First-principles data

[r²SCAN] PtPd2Te3Se3 [P3m1], (11-20) surface, 5.9 Å film: average distance from each atom to its closest neighbor = 2.530 Å, distance between the top and bottom atomic planes of the slab = 3.710 Å, closest atom–atom distance = 2.426 Å
[r2SCAN+rVV10] InCrS3 [Cmc21], sheet, 2 layers: average distance from each atom to its closest neighbor = 2.429 Å, thickness t measured between outermost atomic centres = 15.53 Å, average layer-to-layer distance = 8.939 Å
[r²SCAN] tetragonal LaIr2Al2(100) surface [P4/nmm, No. 129], d_slab = 12.8 Å: average distance from each atom to its closest neighbor = 2.598 Å, distance between the top and bottom atomic planes of the slab = 11.16 Å, closest atom–atom distance = 2.405 Å
[GGA-PBEsol] rhombohedral Pt3Cu(10-10) surface [R-3m, No. 166], d_slab = 6.3 Å: average distance from each atom to its closest neighbor = 2.574 Å, distance between the top and bottom atomic planes of the slab = 4.853 Å, closest atom–atom distance = 2.474 Å
[r²SCAN] tetragonal Y2Sb(100) surface [P4/nmm, No. 129], d_slab = 6.6 Å: average distance from each atom to its closest neighbor = 3.132 Å, distance between the top and bottom atomic planes of the slab = 5.099 Å, closest atom–atom distance = 3.095 Å
[r²SCAN] tetragonal Co4PdAl5(101) surface [P4/mmm, No. 123], d_slab = 8.3 Å: average distance from each atom to its closest neighbor = 2.453 Å, distance between the top and bottom atomic planes of the slab = 7.891 Å, closest atom–atom distance = 2.384 Å
[r²SCAN] rhombohedral Ti2Mo3(11-20) surface [R-3m, No. 166], d_slab = 8.8 Å: average distance from each atom to its closest neighbor = 2.588 Å, distance between the top and bottom atomic planes of the slab = 6.499 Å, closest atom–atom distance = 2.544 Å
[r²SCAN] YMoO3 [Pnma], (100) surface, 8.8 Å film (remark: not the ground state): average distance from each atom to its closest neighbor = 2.076 Å, distance between the top and bottom atomic planes of the slab = 7.500 Å, closest atom–atom distance = 1.976 Å
[r²SCAN] cubic RuRhAlSi(110) surface [F-43m, No. 216], d_slab = 10.4 Å: average distance from each atom to its closest neighbor = 2.485 Å, distance between the top and bottom atomic planes of the slab = 8.677 Å, closest atom–atom distance = 2.419 Å
[r²SCAN] Y4CTe2 [C2/m], (110) surface, 10.9 Å film: average distance from each atom to its closest neighbor = 2.589 Å, distance between the top and bottom atomic planes of the slab = 9.983 Å, closest atom–atom distance = 2.205 Å
[r²SCAN] tetragonal WRu2Ga(110) surface [P4/mmm, No. 123], d_slab = 6.3 Å: average distance from each atom to its closest neighbor = 2.568 Å, distance between the top and bottom atomic planes of the slab = 4.905 Å, closest atom–atom distance = 2.537 Å
[GGA-PBEsol] YAl [Cmcm], (001) surface, 8.8 Å film: average distance from each atom to its closest neighbor = 2.890 Å, distance between the top and bottom atomic planes of the slab = 6.718 Å, closest atom–atom distance = 2.706 Å
[r2SCAN+rVV10] orthorhombic InPbClI2 [Cmcm, No. 63], 2D sheet, 2 layers thick: average distance from each atom to its closest neighbor = 3.056 Å, thickness t measured between outermost atomic centres = 13.51 Å, average layer-to-layer distance = 7.448 Å
[r²SCAN] BaRuIrAs2 [I-4m2], (100) surface, 8.2 Å film: average distance from each atom to its closest neighbor = 2.582 Å, distance between the top and bottom atomic planes of the slab = 7.136 Å, closest atom–atom distance = 2.366 Å
[GGA-PBEsol] Ti4VBi2 [I4/mcm], (100) surface, 10.4 Å film: average distance from each atom to its closest neighbor = 2.602 Å, distance between the top and bottom atomic planes of the slab = 8.853 Å, closest atom–atom distance = 2.418 Å
[r²SCAN] LaCoC2 [Cc], (010) surface, 5.4 Å film: average distance from each atom to its closest neighbor = 1.784 Å, distance between the top and bottom atomic planes of the slab = 3.911 Å, closest atom–atom distance = 1.336 Å
[HSE] orthorhombic MgHgSe2(100) surface [Pna21, No. 33], d_slab = 3.7 Å: average distance from each atom to its closest neighbor = 2.525 Å, distance between the top and bottom atomic planes of the slab = 1.988 Å, closest atom–atom distance = 2.500 Å
[r²SCAN] orthorhombic PtAu4Ag(010) surface [Cmc21, No. 36], d_slab = 14.8 Å: average distance from each atom to its closest neighbor = 2.827 Å, closest atom–atom distance = 2.782 Å
[r²SCAN] orthorhombic NbIr(100) surface [Pmma, No. 51], d_slab = 6.8 Å: average distance from each atom to its closest neighbor = 2.692 Å, distance between the top and bottom atomic planes of the slab = 4.444 Å, closest atom–atom distance = 2.681 Å
[r²SCAN] HfTiN2 [Pmmn], (010) surface, 4.4 Å film: average distance from each atom to its closest neighbor = 2.131 Å, distance between the top and bottom atomic planes of the slab = 2.432 Å, closest atom–atom distance = 2.109 Å
[r²SCAN] LaCoZn [P-62m], (10-10) surface, 12.1 Å film: average distance from each atom to its closest neighbor = 2.522 Å, distance between the top and bottom atomic planes of the slab = 10.77 Å, closest atom–atom distance = 2.357 Å
[r²SCAN] LaRu2SiAs [I4mm], (100) surface, 8.4 Å film: average distance from each atom to its closest neighbor = 2.489 Å, distance between the top and bottom atomic planes of the slab = 6.673 Å, closest atom–atom distance = 2.300 Å
[r²SCAN] AgCu4 [C2/m], (001) surface, 12.4 Å film: average distance from each atom to its closest neighbor = 2.504 Å, distance between the top and bottom atomic planes of the slab = 11.28 Å, closest atom–atom distance = 2.438 Å
[r²SCAN] hexagonal Y6MnAs2(10-10) surface [P-62m, No. 189], d_slab = 6.7 Å: average distance from each atom to its closest neighbor = 2.925 Å, distance between the top and bottom atomic planes of the slab = 5.336 Å, closest atom–atom distance = 2.876 Å